Computed values

Compound & Symmetry & System & Theory & Remark & Surface energy γ [J/m2] & observed \\
\hline
orthorhombic NiPtSi$_2$(010) slab & Pmc2$_1$, orthorhombic & d$_{slab}$ = 17.3 Å & DFT (PBE) & doubtful: it includes the strain energy of another functional's geometry & 2.0 & - \\
Mo2C & Pbcn & (010) surface, 12.1 Å film & DFT (PBEsol) & doubtful: it includes the strain energy of another functional's geometry & 3.4 & - \\
rhombohedral AlInAsSb(11-20) slab & R3m, rhombohedral & d$_{slab}$ = 3.9 Å & PET-OMAD-S (machine-learned potential) & - & 0.3 & - \\
CV2 & Pbcn & (010) surface, 11.4 Å film & DFT (PBEsol) & - & 3.7 & - \\
WRuO4 & Cmmm & (100) surface, 10.1 Å film & PET-MAD-S 1.6 (machine-learned potential) & - & 1.7 & - \\
rhombohedral SbTiO$_3$(11-20) slab & R3m, rhombohedral & d$_{slab}$ = 8.5 Å & DFT-LDA & doubtful: it includes the strain energy of another functional's geometry & 0.5 & - \\
tetragonal CoCuLaGe$_2$(100) slab & I-4m2, tetragonal & d$_{slab}$ = 6.2 Å & DFT (PBEsol) & - & 1.5 & - \\
GaAs(110) slab & - & d$_{slab}$ = 12.2 Å & r2SCAN meta-GGA & doubtful: it includes the strain energy of another functional's geometry & 0.7 & surface energy 0.87 J/m² ((110) face, fracture energy, fracture experiments) \\